First-principles data

Task: estimate the HSE06 result for Sc4NiPt3Sb4 (P-43m) (remark: doubtful: it includes the strain energy of another functional's geometry).
Answer: excess enthalpy over a mechanical mixture of F-43m ScPtSb and F-43m ScNiSb 11.16 meV per atom